Calculated properties

Calculations on the gas-phase reaction e + PH2(NCO) → NCO⁺ + PH2 + 2e with CCSD(T)//ωB97X-D3(BJ) (remark: not checked against measurements) yield an Eth (thermochemical, 0 K) of 15.21 eV.
Calculations on the gas-phase ion-pair process e⁻ + AlH(SH) → AlH⁺ + SH⁻ + e⁻ with r2SCAN-D4//ωB97X-D3(BJ) (remark: not checked against measurements) yield an Eth (thermochemical, 0 K) of 8.74 eV.